DFT results

- Ga2Mg3Pd4 (P-3m1, #164): PET-MAD-S 1.6 (machine-learned potential) bulk modulus B_0 104 GPa